According to MACE-MPA-0 (machine-learned potential), monoclinic Sn5GeSe6 [C2/m, monoclinic] has a volume of 26.8 Å³ per atom.